Simulation summary

- In3 Sc1 Se6 Y2 in C2/m, #12: r²SCAN+SOC enthalpy of mixing ΔH_mix from the R3̄m end members ScInSe₂ and YInSe₂ 5.316 meV atom⁻¹